Simulation summary

| crystal | system | method | remark | thermodynamic charge-state transition energy (+1/0) measured from the valence band top of amorphous HfO2 [eV] |
|---|---|---|---|---|
| V_O–La complex (2 La in place of 2 Hf adjacent to the vacancy) near the HfO2/SiO2 interface (both amorphous) | 2.7 Å into the a-HfO2 from interface 1 | HSE06 | one site in one model; a metastable level; the glass itself may hold the carrier; includes a wider rearrangement of the stack; this method missed its lab check | 0.90 |